[DD-PBE0 on HSE06 geometries] AlN, C replacing N (C_N), charge +1, spin 1, about C1 symmetry, nucleus: Al with 3 N at 1.84 to 1.87 Å and 1 C at 2.04 Å, 2.04 Å from the atom with the most spin (remark: the isotropic part lacks core polarization): ²⁷Al isotropic hyperfine coupling constant = -9.11 MHz, ²⁷Al dipolar hyperfine coupling b (A∥ = a_iso + 2b) = 6.52 MHz
[PBE0-D3(BJ)/SMD//B3LYP-D4] aqueous cleavage of the Sn-O bond of Sn(CH3)(OH)2-OSn(OH)2CH3 (a cluster model of a tin-oxo resist) by acetic acid, explicit solvation by 3 further H2O, 1 mol dm⁻³ etchant, mechanism in which the metal first coordinates the new ligand (remark: this method missed its lab check; rough, as its top isn't a saddle; the metal has fewer neighbors than in many solids, so may react far more easily than its film; the metal may hold too few waters; ωB97M-V's barriers on metals are below measured ones; forms with a further bridge, which can be much lower, were left out): free energy of activation ΔG_act (25 °C, max. rise from reactants or any prior minimum) = 21.9 kJ/mol, log10 of the pseudo-first-order Eyring rate constant per bond in s⁻¹ at 25 °C and 1 mol/L etchant = 9.0
[PBE0-D3(BJ)/SMD//B3LYP-D4] YCl₂(H₂O)–OY(OH)₂(H₂O) + H₃O⁺(aq) (Y–O acid hydrolysis, Y₂O₃ cluster model), 3 extra explicit H2O, [etchant] = 1 M, hydrolysis pathway (remark: this method missed its lab check; the change with temperature is unreliable; the metal has fewer neighbors than in many solids, so may react far more easily than its film; the metal may hold too few waters; ωB97M-V's barriers on metals are below measured ones; forms with a further bridge, which can be much lower, were left out): log10 of the pseudo-first-order Eyring rate constant per bond in s⁻¹ at 80 °C and 1 mol/L etchant = 5.2, log10 of the pseudo-first-order Eyring rate constant per bond in s⁻¹ at 160 °C and 1 mol/L etchant = 6.4
[RPBE on rescaled r2SCAN geometries] Os in P6₃/mmc, freestanding nanowire (growth direction [21̄1̄0], diameter 1.23 nm), 23-atom repeat unit, axial transport at 300 K (remark: not checked against measurements; functionals differ widely on its moments; its moments gain little, and may vanish with more k-points): ballistic conductance at E − EF = -0.2 eV = 21.4 G₀, ballistic conductance at E − EF = -0.1 eV = 20.7 G₀, ballistic conductance at E − EF = +0.1 eV = 20.6 G₀, ballistic conductance at E − EF = +0.2 eV = 19.9 G₀
[HSE06 on r2SCAN+rVV10 geometries] antiparallel bilayer SnSe₂ with AbC AcB stacking, 4 GPa out-of-plane compression, bottom-to-top site notation, anions capitalized (remark: not checked against measurements): highest valence-band energy minus the top-side vacuum energy, at 0.39 of the way from the Γ point to the K point = -6.409 eV, layer-resolved VBM weight (layer 1, numbered bottom to top) = 51 %, layer-resolved VBM weight (layer 2, numbered bottom to top) = 49 %, conduction band minimum at M relative to the top vacuum level = -5.132 eV, CBM weight on layer 1 from the bottom = 32 %, CBM weight on layer 2 from the bottom = 68 %
[HSE06-D3(BJ)//r2SCAN+rVV10] zinc-blende ZnS(110), with one H2S for each top Zn, a third of them split into SH and H, etch step *Zn + *SH + HBr(g) → *Zn-Br + H2S(g) (HBr turning SH into H2S), 1.22 nm² cell (remark: not checked against measurements; the reference surface relaxed to a lower form): reactant adsorption energy before reaction (negative means binding) = -0.41 eV, overall reaction energy, separated reactants to separated products = -0.57 eV, minimum ΔE_rxn over the sites sampled (separated reactants → separated products) = -0.59 eV
[r²SCAN] (B_Si + H) near the a-SiO₂/a-InGaZnO₄ interface (model 2), within non-crystalline SiO₂, 3.0 Å from interface no. 1 (remark: one site in one model; includes a wider rearrangement of the stack; not checked against measurements): energy gain on capture of a free H atom (positive if bound), Fermi level at the centre of the a-InGaZnO₄ gap = 4.67 eV, detachment energy of hydrogen as a free atom when the Fermi level lies at the conduction band edge of amorphous InGaZnO₄ = 3.91 eV
[ωB97M-V//ωB97X-D3(BJ)] the gas-phase dissociation GeHMe2⁻ → GeMe2 + H⁻ (remark: not checked against measurements; a structure keeps a stray imaginary mode): energy of dissociation at 0 K = 2.74 eV
[HSE] zinc-blende InP in F-43m, Na on In's site: emission bandwidth at 300 K for electron capture by a center of charge -1 = 0.27 eV
[LAK on r2SCAN geometries] a-InGaZnO₄ at a low density of 5.24 g/cm³, In atom (bonded to 5 O; to 6 O without the defect; 3.89 Å from the defect) at interstitial H (charge -1; as H on metal; nearest metals Ga at 1.6 Å, In at 2.0 Å, Ga at 2.9 Å, Ga at 3.1 Å and Ga at 3.1 Å) (remark: such values missed their lab check, which had only other elements; a learned potential made the glass; usually not the lowest form at this charge): ¹¹⁵In quadrupolar coupling constant C_Q = -255 MHz
[r2SCAN+rVV10] dimerized Ge(100)-(2×1) with one terminal Ge-H bond per dimer atom, etch step (*Ge)2(*GeH)GeH + HBr(g) → (*Ge)2GeHBr + *GeH2 (HBr breaking the Ge-Ge dimer bond), 1.28 nm² surface cell (remark: not checked against measurements): E_ads of the reactant (negative if bound) = -0.17 eV, ΔE (separated reactants → product) = -0.72 eV
[HSE06-D3(BJ)//r2SCAN+rVV10] Si₀.₅Ge₀.₅(100)-(2×1) surface, each dimer atom capped by one H, etch step (*Ge)Ge(OH)3 + H2O(g) + H2O(g) → *GeH + Ge(OH)4(g) + H2O(g) (H2O breaking the last Ge-Ge back bond, with a second H2O as the proton's relay; once the site has reacted with 2 H2O), 1.22 nm² surface cell (remark: r2SCAN+rVV10 missed its lab check on barriers; a higher saddle may lie on the way; a lower path may exist; one random arrangement of the alloy): activation barrier relative to the adsorbed state = 1.77 eV, transition-state energy relative to the separated reactants = 0.80 eV, Ea,rev (from the adsorbed products) = 1.34 eV
[rev-vdW-DF2] antiparallel ZrSe₂ bilayer undergoing an interlayer translation from the AbC AcB to the AbC BaC registry, with +4% biaxial strain applied, stacking notation starts at the bottom, capitals mark anions (remark: the same calculation in r2SCAN+rVV10 missed its lab check; sensitive to the choice of valence shells): Frenkel–Kontorova width of a shear-type domain wall = 4.17 nm
[DFT-LDA] rock-salt MgO with 4 Be for Mg in 16 formula units, one quasi-random cell, (001) film clamped to the lattice of NbN, space group P1, pseudocubic axes a ≤ b, single domain at 0 K and fixed strain (remark: the same calculation in r2SCAN+rVV10 missed its lab check; the rock-salt cell is far from its ideal form; r2SCAN+rVV10 misses the rise in permittivity seen in real (Be,Mg)O films): isotropic average of the static dielectric tensor = 13.5, static relative permittivity along the film normal = 9.41, static κ along the a axis = 13.2, static relative permittivity along the b axis = 18.0, static relative permittivity along the c axis = 9.41
[ωB97X-D3(BJ)] gas-phase ligand exchange Ir(acac)(CO)2 + Al(CH3)3 → Ir(CH3)(CO)2 + Al(acac)(CH3)2, acac: acetylacetonate: entropy of reaction at 298 K and 1 bar = 17.4 J/(mol K), change in zero-point energy on reaction = -0.7 kJ/mol
[ωB97X-D3(BJ)] gaseous TeH(NHMe)⁻, doublet, in loosely held pieces, anion of: hydrido(methylamido)tellurium: minimum Te-H distance = 1.661 Å, Te-N internuclear distance = 3.833 Å